DFT results

rigid-ion Morse (force field) run on tetragonal perovskite BaO3Ti (remark: doubtful) finished: wavenumber of the lowest-lying optical phonon at the Brillouin zone centre (negative if imaginary) = 191.6 cm-1
DFT (r2SCAN) run on NbWMo in P3m1, at 6 GPa finished: volumetric change = -2.203 %
DFT-PBE run on HAlO2 in Pa-3, +2.4% uniaxial strain along [001], other dimensions held finished: computed lowest direct bandgap = 5.274 eV
DFT (LDA) run on MoS4Se2W2, atomically thin sheet, +3% biaxial strain in its plane finished: total energy per atom referenced to zero strain = 26.53 meV atom⁻¹, average in-plane stress σ_2D (+ tensile, − compressive) = 4.690 N/m
DFT-PBE run on Co3NiSi4 in R3, at 4 GPa finished: volumetric change = -1.792 %
rev-vdW-DF2 run on GeSe6Sn2 in P-31m, -1.2% biaxial strain in the (0001) plane finished: total energy per atom referenced to zero strain = 2.932 meV atom⁻¹, average in-plane stress (tensile positive) = -1.531 GPa
DFT-PBE run on defect chalcopyrite Al2CdTe4, +2% uniaxial strain along [100] finished: mean atomic volume = 34 Å³/atom
DFT-PBE run on O8Ta3V in P2/m finished: mean atomic volume = 12 Å³/atom